- O vacancy near the interface of monoclinic-phase HfO₂(001) on an amorphous SiO₂ layer, interface 1, 1.5 Å deep in the monoclinic HfO₂: TASK (remark: one site in one model; a lower state of another sort isn't counted; the same calculation in HSE06 missed its lab check) E_t − E_V (+2/+1, m-HfO₂) 3.09 eV